DFT results

tetragonal strontium nickel molybdate by r2SCAN+U+rVV10 -> total magnetic moment per atom 0.0 μ_B/atom
tetragonal CuMg30AlO32 (P4/mmm, #123) by HSE06 -> mass per unit volume 3.73 g/cm^3, signed distance to the hull of all other phases (positive above) 22 meV/atom
orthorhombic Mg5Al2 (Ibam, #72) by r2SCAN -> V/N 21 Å^3/atom
double perovskite La2MgGeO6, (10-14) surface plane by r2SCAN+rVV10 -> γ_surf 1.5 J/m2
tetragonal Hf2VTe2 (I4/mmm, #139) by r2SCAN+rVV10 -> ΔH_f -0.6 eV atom⁻¹
monoclinic YSc5N6 (C2/m, #12), substitutional Hf on the Y site by a hydrogen-like model (on r2SCAN's band mass) (remark: a hydrogen-like estimate) -> E_C − E_D (HSE06) 0.00 eV, HSE06 ionization energy of the deepest defect level, measured from the nearer band edge 0.00 eV
monoclinic Zn2WO4 (C2/c, #15), (22-1) surface plane by r2SCAN+U -> γ_surf 0.4 J/m2
tetragonal Zr2CuSb3 (P-4m2, #115), (001) surface plane by RPBE -> nitrogen adsorption energy calculated with the RPBE functional 0.22 eV
rhombohedral strontium zirconate (R3m, #160) by r2SCAN -> r2SCAN high-frequency relative permittivity 4.18
monoclinic Cu2InSe2S (Cc, #9) by HSE06 -> total magnetic moment per atom 0.0 μ_B/atom
tetragonal NpPd5Al2 (I4/mmm, #139) by r2SCAN -> specific surface energy of the easiest face in its most favourable termination 1.30 J/m2, Φ (lowest-energy face, lowest-energy termination) 3.24 eV
tetragonal Cu2InGaTe4 (I-4, #82), (101) surface plane by r2SCAN+rVV10 -> γ_surf 0.5 J/m2